DFT results

With ωB97X-D3(BJ), we obtain for gaseous Al(OiPr)⁺ (doublet, cation of: isopropoxoaluminium) a charge on the Al atom from Hirshfeld population analysis (HPA) of 1.02 e, a net Hirshfeld charge on the OiPr ligand of -0.02 e, an integrated spin density on the Al atom (Hirshfeld partitioning) of 0.94 and a Hirshfeld fragment spin of the propan-2-olato ligand of 0.06.